Calculated properties

PBEsol+DMFT run on WMo, (111) film, about 7 Å thick finished: maximum long-time d-shell magnetic moment in the paramagnetic phase = 0.096 μB, highest instantaneous on-site magnetic moment of the d electrons = 1.756 μB, mass enhancement m*/m = 1.054
PBEsol+DMFT run on L12 VIr3, (3 1 1)-oriented surface, 3.4 Å film finished: maximum long-time d-shell magnetic moment in the paramagnetic phase = 0.392 μB, highest instantaneous on-site magnetic moment of the d electrons = 1.911 μB, mass enhancement m*/m = 1.131
PBEsol+DMFT run on triclinic lanthanum scandium iron oxide (La2ScFeO6) [P-1] (remark: not the ground state) finished: maximum long-time d-shell magnetic moment in the paramagnetic phase = 4.681 μB, highest instantaneous on-site magnetic moment of the d electrons = 4.711 μB
PBEsol+DMFT run on tetragonal MnPd2Ga intermetallic [P4/mmm], Zn_Pd defect, 1 in 16 finished: maximum long-time d-shell magnetic moment in the paramagnetic phase = 3.827 μB, highest instantaneous on-site magnetic moment of the d electrons = 3.923 μB
PBEsol+DMFT run on tetragonal barium cobalt germanide (BaCo2Ge2) [I4/mmm], (1 0 0)-oriented surface, 4.0 Å film finished: maximum long-time d-shell magnetic moment in the paramagnetic phase = 0.345 μB, highest instantaneous on-site magnetic moment of the d electrons = 1.416 μB, mass enhancement m*/m = 1.510
PBEsol+DMFT run on hexagonal dichromium nitride, Fe_Cr defect, 5.56% Fe finished: maximum long-time d-shell magnetic moment in the paramagnetic phase = 1.068 μB, highest instantaneous on-site magnetic moment of the d electrons = 2.125 μB
PBEsol+DMFT run on hexagonal IrNi5 intermetallic [P-62m] finished: maximum long-time d-shell magnetic moment in the paramagnetic phase = 0.287 μB, highest instantaneous on-site magnetic moment of the d electrons = 1.060 μB, mass enhancement m*/m = 1.753
PBEsol+DMFT run on cubic iron silicide (Fe15Si) [Pm-3m] finished: maximum long-time d-shell magnetic moment in the paramagnetic phase = 2.136 μB, highest instantaneous on-site magnetic moment of the d electrons = 2.505 μB